the reaction Ir(C2H4)2(acac)* → Ir(C2H4)2* + acac* on Ir(111) precovered with 6.2 CH3 per nm², 1.61 nm² cell, acac: acetylacetonate
functional: r2SCAN+rVV10//rev-vdW-DF2
remark: the same calculation in rev-vdW-DF2 missed its lab check on clean surfaces' barriers; it binds differently on the clean surface
change in transition-state energy from the clean surface, with both energies relative to the gas: 2.62 eV

pre-reactive complex of the gas-phase protonolysis reaction WOCl$_4$ + HN(CH$_3$)$_2$ -> WO(N(CH$_3$)$_2$)Cl$_3$ + HCl, spin-zero state
functional: ωB97M-V//ωB97X-D3(BJ)
remark: not checked against measurements
enthalpy change from the free reactants at 298 K: -107.4 kJ/mol

the aqueous cleavage of the Si-Ge bond of Si(GeH3)(OH)2-GeH3 (a cluster model of SiGe) by water, 2 further explicit waters, in pure water, associative path
functional: LC-ωPBE-D3(BJ)/SMD//B3LYP-D4
remark: this method missed its lab check
free energy of the product complex with respect to the isolated reactants at 25 °C: -72.2 kJ/mol

bare Ta(110), ordered monolayer of the carboxylic acid C3H6O2 (R-COOH → RCOO* + ½ H2, R = ethyl), 5.21 molecules per nm², 2 per cell
functional: BEEF-vdW on rev-vdW-DF2 geometries
remark: not checked against measurements; a carboxylate has bent over, and binds through its carbon too
per-molecule reaction energy ΔE$_r$ (from the uncoated surface and gaseous reactant, ΔE$_r$ < 0 favorable): -2.73 eV

Si on Hf's site near the interface of amorphous HfO2 on amorphous In3GaZn2O8, 2.5 Å into the amorphous HfO2 from interface 1, at a site bonded to 8 O
functional: DFT-HSE06
remark: one site in one model
net spin magnetic moment in charge state 0: 0.00 μB
shortest interatomic distance from the Si atom to a bonded neighbour, O, charge state 0: 1.616 angstrom
q$_{IAO}$(Si), charge state 0: 1.66 e

reaction IrCl(CO)3* → IrCl(CO)2* + CO* on Si-terminated IrSi(011) (axes b < a < c) precovered with 3.8 N(CH3)2 per nm², 1.57 nm² of surface per periodic cell
functional: RPBE//rev-vdW-DF2
remark: the saddle has no imaginary mode on a rigid slab; it binds differently on the clean surface; the top lies below the separated reactants or products
change in transition-state energy from the clean surface, with both energies relative to the gas: 2.00 eV

Si2CN4 in Aea2, interstitial Ni
functional: DFT-HSE06
shortest Ni–N bond length, q = +2: 2.07 angstrom
shortest Ni–N bond length, q = +1: 2.08 angstrom
shortest Ni–C bond length, q = 0: 1.86 angstrom
shortest Ni–C bond length, q = -1: 1.82 angstrom
shortest Ni–C bond length, q = -2: 1.86 angstrom
shortest Ni–C bond length, q = -3: 1.81 angstrom

beta-silicon nitride in No. 176, B$_\text{Si}$-Hf$_\text{Si}$ complex, minimum-energy configuration at every charge state
functional: DFT-HSE06
remark: it may have changed its form; not checked against measurements
change in defect formation energy at +2% biaxial strain in the (001) plane for charge state -1, with the Fermi level at the VBM: -380 meV

the reaction Ru(dmpd)2* → Ru(dmpd)* + dmpd* on Ru(0001) precovered with 0.6 dmpd per nm², 1.59 nm² cell, dmpd: 2,4-dimethylpentadienyl
functional: RPBE//rev-vdW-DF2
remark: the path may rise further; any barrier to entering the layer is left out; only an estimate, as no saddle converged
TS energy vs. gas-phase reactant: 2.61 eV

one F atom on free-standing graphene with a six-atom hole (one ring) whose 6 rim atoms each carry one F, position: landing site
functional: r2SCAN+rVV10
guest–midplane distance: 1.47 angstrom
F Bader charge: -0.63 e
F magnetic moment integrated in the PAW sphere: 0.02 μB
closest F···C contact distance between guest and sheet: 1.40 angstrom
maximum atomic displacement in the sheet: 0.80 angstrom
total m$_{spin}$: 1 μB

Si-Si bond oxidation in an aqueous medium with HO$_2$⁻ as the oxidant (silicon represented by a Si(SiH$_3$)F$_2$-SiH$_3$ cluster), 2 additional explicit water molecules, 1 M etchant, stepwise oxidation
functional: DLPNO-CCSD(T)/CBS//B3LYP-D4 plus ωB97M-V/SMD solvation
remark: this method missed its lab check
Gibbs energy of activation at 25 °C taken as the largest increase from the reactants or any preceding minimum: 28.5 kJ/mol
per-bond log10 TST rate (rate in s⁻¹) for 1 M etchant at T = 25 °C: 7.8

amorphous indium-gallium oxide (3:1 In:Ga), O atom (bonded to 1 In and 2 Ga; 2.69 Å from the defect) at an O vacancy (charge 0; the missing O was bonded to 3 In and 1 Ga; nearest metals In at 1.8 Å, In at 2.0 Å, Ga at 2.1 Å, In at 2.7 Å and Ga at 3.7 Å)
functional: DFT-r2SCAN
remark: not checked against measurements; a learned potential made the glass; it may ionize in a larger cell; with the core hole its sign may differ
initial-state O 1s core-level binding energy shift relative to the O average in the defect-free film: -0.25 eV
change in the atom's initial-state O 1s binding energy on introducing the defect: 0.30 eV

amorphous HfO2 with 6.7 OH per nm², Si atom (bonded to 4 Br, and to 2 O of the surface) of intact adsorbed SiBr4, coverage 0.84 per nm²
functional: r2SCAN+rVV10
remark: one small patch, and a learned potential made the glass; at best metastable, as a reacted form is lower
shortest Si-Br bond distance: 2.33 angstrom
longest Si-Br bond distance: 2.50 angstrom
closest Si–O contact distance to the surface: 1.78 angstrom
max. Si-O bond length (adsorbate-substrate): 1.79 angstrom
height relative to the topmost heavy atom of the surface before adsorption: 0.2 angstrom

decomposition of surface-bound CH$_3$NCH$_2$ to surface-bound CH$_3$NCH and hydrogen adatom on Ni(111)
functional: rev-vdW-DF2
r(C···H) of the scissile bond in the transition structure: 1.56 angstrom
ν‡ (magnitude of the imaginary frequency, fixed slab): 847 1/cm
Q$_{ads}$^TS (Bader, net): -0.43 e
ZPE correction to E$_a$,fwd: -0.13 eV

reaction AlCpI* → Al(Cp)* + I* on Al/Cu-terminated η2-CuAl(001) (axes b < c < a)
functional: rev-vdW-DF2
remark: this method puts whole depositions too far uphill; an adsorbate has partly split
reaction energy E$_{rxn}$, non-interacting separate adsorbates: 0.03 eV

quartz (silicon dioxide) in No. 154, B$_\text{i}$, total spin moment of 1 μB in the 0 charge state and 0 μB in the -1 charge state, with a metastable structure in the 0 charge state
functional: DD-r2SCAN
remark: one charge is never the lowest (negative U)
transition level ε(0/-1) measured from the VBM: 6.16 eV
transition level ε(0/-1) measured down from the CBM: 4.42 eV